Calculated properties

With rev-vdW-DF2, we obtain for PbCdS2 (Cm) an average nearest-neighbor distance at the 5-coordinate S site of 2.831 Å.